- Sr(N3)2 (I422): r2SCAN meta-GGA enthalpy of formation -0.2 eV per atom [expt.: Sr(N3)2 (Fddd): formation enthalpy 8.8 kJ/mol, or 0.013 eV/atom (298 K)]
- calcium copper phosphide CaCu2P2 (I4/mmm): r2SCAN+rVV10 enthalpy of formation -0.7 eV per atom
- LiN (Immm): r2SCAN meta-GGA mass density 1.95 g/cc, energy relative to competing phases -84 meV per atom, cohesive energy 3.57 eV per atom, density of states at the Fermi level 0.18 per eV per atom
- N2Sb2ThU (P4/nmm): r2SCAN meta-GGA theoretical band gap 0.0 eV
- LiNaO6Sb2 (C2/m): HSE06 hybrid DFT magnetization M 0.0 μB per atom
- WReP (F-43m): rev-vdW-DF2 average volume per atom 17 A^3/atom
- Tl2CdO2 (R-3m): HSE06 hybrid DFT theoretical Eg^dir 1.99 eV
- rubidium copper titanium fluoride Rb2CuTi2F12 (P2_1): r2SCAN+U magnetization M 0.0 μB per atom
- Cs7I6 (R-3): r2SCAN meta-GGA maximum local magnetic moment 0.02 μB
- sodium gold telluride NaAuTe4 (P2_1/c): HSE06 hybrid DFT theoretical Eg^dir 0.72 eV
- Mg3Hf3Os2In2 (P4/mmm): r2SCAN meta-GGA average volume per atom 21 A^3/atom
- TbRuAl4Ge2 (R-3m): r2SCAN meta-GGA average volume per atom 19 A^3/atom